First-principles data

| Compound | Case | Functional | Remark | Nuclear quadrupole coupling constant C_Q of ¹⁷O [MHz] |
|---|---|---|---|---|
| underdense amorphous InGaZnO<sub>4</sub> of density 5.53 g/cm³ | O atom (bonded to 4 In; 3.18 Å from the defect) at an O vacancy holding two H (charge +2; as one H on metal and a hydroxyl; the missing O was bonded to 2 In and 2 Zn; nearest metals In at 1.9 Å, In at 2.1 Å, Zn at 2.4 Å, Zn at 3.1 Å and Ga at 3.6 Å) | LAK on r2SCAN geometries | such values missed their lab check; a learned potential made the glass | 1.93 |